First-principles data

Compound  System  Functional  Remark  ¹⁷O NMR quadrupolar coupling parameter C_Q [MHz]
a-InGaZnO₄ obtained at a quenching rate of 3 K ps⁻¹  O atom (bonded to 2 In and 1 Zn; 2.85 Å from the defect) at interstitial H (charge -1; as a hydroxyl; nearest metals In at 2.5 Å, In at 2.5 Å, In at 2.7 Å, Zn at 2.8 Å and Zn at 2.8 Å)  LAK on r2SCAN geometries  such values missed their lab check; a learned potential made the glass; it may ionize in a larger cell; metals trap two of the electrons, and in HSE06 such forms are almost never as stable as charge +1; includes a lasting rearrangement of the glass  4.22